DFT results

According to mBEEF, orthorhombic Hg2MgTe3 in Imm2 has a formation energy from the elements of -0.51 eV per atom.